First-principles data

Co5Al2In (Cmmm, No. 65) by DFT (r2SCAN) → atomic volume 12.4 Å³/atom